Computed values

Compound, Symmetry, Case, Theory, Remark, Work function Φ [eV]
Ti4RhAg, P4/mmm, "(110) surface, 4.2 Å film", r2SCAN+rVV10, -, 4.06
Pd3NiSb8, R-3, "(0001) surface, 11.1 Å film", DFT (LDA), -, 4.65
WV2O6, P42/mnm, "(001) surface, 12.9 Å film", DFT-r2SCAN, -, 3.83
Zn4Ni2Y, -, "(100)-oriented film, about 10 Å thick (on the ordered crystal's own axes)", DFT-r2SCAN, -, 4.08
hexagonal Zn2IrSr, No. 194, "(10-10) slab, 11.2 Å film", r2SCAN+D3(BJ), -, 3.29
cubic RuMnNbTi, No. 216, "(110) slab, 6.5 Å film", DFT-PBEsol, -, 4.56
YCaS2, -, "(110)-oriented film, about 11 Å thick ({100} on the underlying cubic axes), with Cd for the outermost Ca", AM05, doubtful, 2.79
tetragonal In2Hf, No. 141, "(001) slab, 13.4 Å film", r2SCAN+SOC, -, 3.92